{"compound": "orthorhombic CuTl2RbO2", "space_group": "Pnnm", "method": "HSE", "calculated minimum direct energy gap [eV]": 1.33, "calculated SOC-corrected band gap [eV]": 1.11, "calculated direct gap E_g,dir with spin-orbit coupling included [eV]": 1.30}